Calculated properties

Q: What does B3LYP-D4/C-PCM with no outer waters give for aqueous [Mn(NH3)(OH)(H2O)4]⁺ (octahedral, sextet)?
A: The Mn–N(ammine) bond distance is 2.249 Å, the d(Mn–OH) is 2.025 Å, the d<sub>min</sub>(Mn–OH2) is 2.294 Å and the longest Mn–OH2 bond length is 2.312 Å.